Simulation summary

| Compound | Symmetry | Theory | R(450 nm) [%] | R(550 nm) [%] | R(633 nm) [%] | R(650 nm) [%] |
|---|---|---|---|---|---|---|
| Mg2Rh3Ga2 | C2/m | DFT-r2SCAN | 48 | 55 | 54 | 54 |